r2SCAN+U and HSE06 gives Nb3FeBi6O18 (space group P1, No. 1) (remark: signs depend on the cell's orientation) a piezoelectric stress coefficient (e21) of -2.97 C/m², a piezoelectric stress coefficient (e22) of -4.11 C/m², a piezoelectric stress coefficient (e23) of -1.71 C/m², a piezoelectric stress coefficient (e24) of -0.61 C/m², a piezoelectric stress coefficient (e25) of -0.10 C/m² and a piezoelectric stress coefficient (e26) of -0.04 C/m². r2SCAN+U and HSE06 predicts that MnCoP2O7 (space group P1, No. 1) (remark: signs depend on the cell's orientation) has a piezoelectric stress coefficient (e11) of 0.17 C/m², a piezoelectric stress coefficient (e12) of -0.38 C/m², a piezoelectric stress coefficient (e13) of 0.50 C/m², a piezoelectric stress coefficient (e14) of 0.01 C/m², a piezoelectric stress coefficient (e15) of -0.02 C/m² and a piezoelectric stress coefficient (e16) of -0.29 C/m². r2SCAN+U and HSE06 predicts that In2ScFeO6 (space group R3, No. 146) (remark: signs depend on the cell's orientation) has a piezoelectric stress coefficient (e11) of -0.09 C/m², a piezoelectric stress coefficient (e14) of -0.02 C/m², a piezoelectric stress coefficient (e15) of -0.37 C/m², a piezoelectric stress coefficient (e22) of -0.12 C/m², a piezoelectric stress coefficient (e31) of -0.26 C/m² and a piezoelectric stress coefficient (e33) of -1.16 C/m². r2SCAN+rVV10 and r2SCAN predicts that In3ZnAsSe4 (space group P1, No. 1) (remark: signs depend on the cell's orientation) has a piezoelectric stress coefficient (e21) of 0.03 C/m², a piezoelectric stress coefficient (e22) of 0.04 C/m², a piezoelectric stress coefficient (e23) of 0.04 C/m², a piezoelectric stress coefficient (e24) of 0.01 C/m², a piezoelectric stress coefficient (e25) of 0.10 C/m² and a piezoelectric stress coefficient (e26) of 0.11 C/m². r2SCAN+U and HSE06 predicts that FeLiSiO4 (space group Pc, No. 7) (remark: signs depend on the cell's orientation) has a piezoelectric stress coefficient (e31) of 0.08 C/m², a piezoelectric stress coefficient (e32) of -0.05 C/m², a piezoelectric stress coefficient (e33) of 0.05 C/m² and a piezoelectric stress coefficient (e35) of 0.14 C/m². r2SCAN+rVV10 and r2SCAN gives BSeF (space group R3m) (remark: signs depend on the cell's orientation) a piezoelectric stress coefficient (e15) of -0.11 C/m², a piezoelectric stress coefficient (e22) of -0.43 C/m², a piezoelectric stress coefficient (e31) of -0.20 C/m² and a piezoelectric stress coefficient (e33) of -0.32 C/m². r2SCAN predicts that WMgYNaO6 (space group P2_1, No. 4) (remark: signs depend on the cell's orientation) has a piezoelectric stress coefficient (e34) of 0.55 C/m² and a piezoelectric stress coefficient (e36) of -0.02 C/m². r2SCAN+U and HSE06 gives Ni5Ca6O15 (space group P2_1, No. 4) (remark: signs depend on the cell's orientation) a piezoelectric stress coefficient (e14) of 0.02 C/m², a piezoelectric stress coefficient (e16) of -0.13 C/m², a piezoelectric stress coefficient (e21) of -0.01 C/m², a piezoelectric stress coefficient (e22) of 0.26 C/m², a piezoelectric stress coefficient (e23) of -0.12 C/m² and a piezoelectric stress coefficient (e25) of -0.09 C/m². r2SCAN+rVV10 and r2SCAN gives 3R-WS2 (space group R3m, No. 160) (remark: signs depend on the cell's orientation) a piezoelectric stress coefficient (e15) of 0.02 C/m², a piezoelectric stress coefficient (e22) of -0.35 C/m², a piezoelectric stress coefficient (e31) of 0.00 C/m² and a piezoelectric stress coefficient (e33) of 0.08 C/m². r2SCAN predicts that SnAl2MgO6 (space group R3, No. 146) (remark: signs depend on the cell's orientation) has a piezoelectric stress coefficient (e11) of -0.13 C/m², a piezoelectric stress coefficient (e14) of 0.07 C/m², a piezoelectric stress coefficient (e15) of 0.42 C/m², a piezoelectric stress coefficient (e22) of 0.10 C/m², a piezoelectric stress coefficient (e31) of 0.37 C/m² and a piezoelectric stress coefficient (e33) of 1.44 C/m². r2SCAN gives K2NdP5O15 (space group Cc) (remark: signs depend on the cell's orientation) a piezoelectric stress coefficient (e31) of -0.04 C/m², a piezoelectric stress coefficient (e32) of 0.11 C/m², a piezoelectric stress coefficient (e33) of 0.06 C/m² and a piezoelectric stress coefficient (e35) of 0.04 C/m². r2SCAN+U and HSE06 gives AgCuFe2O4 (space group P-6m2) (remark: signs depend on the cell's orientation) a piezoelectric stress coefficient (e22) of 0.00 C/m².